Simulation summary

Compound; Functional; Remark; Result
hexagonal Zr2InN(0001) on cubic PbS(111); r2SCAN+rVV10; this method failed a lab check: work of separation; work of separation 1.67 J/m²
cubic KMgF3(100) on tetragonal MgGeP2(001); r2SCAN+rVV10; -; "work of separation 0.70 J/m²; shortest distance across 1.95 Å; interface dipole -1.35 eV"